Calculated properties

InB3PSb3 (Pmm2) | OFR2 | density of states within about 0.2 eV of the Fermi level: 0.258 states/eV per atom
Rb2AgRhF6 (Fm-3m) | MACE-MPA-0 (machine-learned potential) | volume: 17.3 Å³/atom
CaYNi2 (P4/mmm) | DFT-PBEsol | bulk modulus: 64 GPa
cubic MnZrF6, ε_biax = +1% in the (001) plane, all other strains zero | PET-OMat-S (machine-learned potential) (remark: without LO-TO splitting) | top optical phonon: 604 cm-1
InGa2Bi3 (I-4m2) | DFT-PBEsol | density of states within about 0.2 eV of the Fermi level: 0.123 states/eV per atom | shear modulus (Hill average): 17.31 GPa | Young's modulus (Hill average): 45.32 GPa | elastic constant C11: 65.28 GPa | elastic constant C12: 21.25 GPa | elastic constant C13: 31.91 GPa
LaCd2 (P6/mmm) | DFT-PBEsol | energy of formation: -0.38 eV/atom
RbNaMg2As2 (P4mm) | SG4 | lowest optical phonon at the zone centre (negative if imaginary): 76.33 cm⁻¹
NaMgBiO4 (I-4), under an applied pressure of 20 GPa | r2SCAN+D3(BJ)-ATM+SOC | volume: 11.2 Å³/atom